DFT results

| Formula | Case | Theory | Remark | Binding energy (positive if bound) relative to interstitial F 3.3 Å into the amorphous Si2N2O (Fermi level at the VBM of Si) [eV] | Binding energy (positive if bound) relative to interstitial F 3.3 Å into the amorphous Si2N2O (Fermi level at mid-gap of Si) [eV] | Binding energy (positive if bound) relative to interstitial F 3.3 Å into the amorphous Si2N2O (Fermi level at the CBM of Si) [eV] |
|---|---|---|---|---|---|---|
| a Si dangling bond (backed by two N and one O) with added F near the interface of Si2N2O on Si(001) | 3.4 Å into the amorphous Si2N2O from interface 2 | hybrid DFT (HSE06) | one site in one model; the site was built around H, so may be tight; a lower structure may be missing; not checked against measurements | 1.89 | 1.89 | 1.89 |